Simulation summary

rev-vdW-DF2 predicts that NH2NH adsorbed on Ir(111) precovered with 2.9 PF3 per nm² (1.03 nm² cell) has a d(N_ads–Ir_surf), shortest of 2.10 Å, an intramolecular N–H bond length of the adsorbed species of 1.03 Å and a d(N–N) in the adsorbate of 1.45 Å. r2SCAN gives a free-standing [001] nanowire (d = 1.06 nm) of TiSi (titanium monosilicide) (space group #62) (Ti₁₅Si₁₅ per period, 30 atoms in total) a fraction of bulk bonds broken in the ideal cut (bond cutoff 3.08 Å) of 22 % and a fraction of undercoordinated atoms in the ideal bulk-cut structure of 73 %. PBEsol on r2SCAN geometries predicts that Pt migration by the vacancy mechanism in HfC (space group Fm-3m) (on C's site, paired with a vacancy of C, rich limits set by the pure elements or spontaneous vacancies, ignoring other compounds) (remark: the same calculation in r2SCAN missed its lab check; diffusion in real samples may be far faster) has a Q with thermal equilibrium vacancies (Hf-rich limit) of 3.64 eV and a Q with thermal equilibrium vacancies (C-rich limit) of 4.86 eV. ωB97M-V/C-PCM//B3LYP-D4 predicts that HF₂⁻-induced splitting of Sc(OH)F(H₂O)-OSc(OH)₂(H₂O) (Sc₂O₃ model cluster) at its Sc–O bond under aqueous conditions (3 extra explicit H2O, [etchant] = 1 M, incoming ligand coordinates to the metal first) (remark: this method missed its lab check; in ωB97M-V/SMD it lies below a neighboring minimum, so is no barrier from that side; includes the metal's uptake of water; the metal may hold too few waters; forms with a further bridge, which can be much lower, were left out) has a relative free energy of TS3 (2 H transfers, 25 °C, isolated reactants = 0) of -141.3 kJ mol⁻¹. optB88-vdW//rev-vdW-DF2 gives Al(C2H5)2(dmap) adsorbed on Al/Cu-terminated θ-CuAl2(101) (dmap: 1-dimethylamino-2-propoxide) (remark: the same calculation in rev-vdW-DF2 missed its lab check) an Ead (negative = bound) of -1.73 eV and a formation energy referenced to solid Al and gas-phase CH₄, H₂O, NH₃ and H₂ of 3.73 eV. rev-vdW-DF2//r2SCAN+rVV10 gives the etch step *GaCl2 + HCl(g) → *GaCl2-Cl + H (on 1 As), where Cl is shared with Ga (HCl splitting its H-Cl bond; once the site has reacted with 2 HCl) on pristine GaAs(110) (1.35 nm² slab model) (remark: not checked against measurements; the molecule first splits at other atoms) a barrier from an intermediate, ΔEa of 0.93 eV, a relative TS energy (separated reactants = 0) of -0.02 eV and an activation barrier in the backward direction from an intermediate of 1.35 eV. HSE06 predicts that an Os-on-Ga substitution (Os_Ga) in hexagonal gallium(III) nitride (charge +3, spin 1, about C3v symmetry, nucleus: Ga with 4 N at 1.94 to 1.96 Å, 4.55 Å from the atom with the most spin, mean of 3 alike) (remark: the isotropic part lacks core polarization) has a gallium-69 contact hyperfine constant of -1.46 MHz and a Ga-69 dipolar hyperfine constant A_dip (A∥ = A_iso + 2A_dip) of -0.16 MHz. r2SCAN gives an In atom (bonded to 6 O; 3.51 Å from the defect) at interstitial H (charge -1; as a hydroxyl; nearest metals In at 2.4 Å, In at 2.5 Å, In at 2.5 Å, In at 2.9 Å and Ga at 3.2 Å) in amorphous InGaO_x (In/Ga = 2/1) (remark: such values missed their lab check, which had only other elements; a learned potential made the glass; it may ionize in a larger cell; metals trap two of the electrons, and in HSE06 such forms are almost never as stable as charge +1; includes a lasting rearrangement of the glass) a quadrupole coupling constant C_Q of ¹¹⁵In of 238 MHz and an electric-field-gradient (EFG) asymmetry η of 0.68.